When thoreaulite (SnTa₂O₆) is calculated with DFT (r2SCAN), the electrons per atom (filled shells, O 2p) is 4.9 and the band centre from the valence band top (filled shells, O 2p) is -3.84 eV. When RbHgI in P4/nmm is calculated with r²SCAN+rVV10, the electrons per atom (filled shells, Rb 4p) is 6.0, the band centre from the valence band top (filled shells, Rb 4p) is -10.43 eV, the electrons per atom (filled shells, Hg 5d) is 10, the band centre from the valence band top (filled shells, Hg 5d) is -5.49 eV, the electrons per atom (filled shells, I 5p) is 5.7 and the band centre from the valence band top (filled shells, I 5p) is -1.40 eV.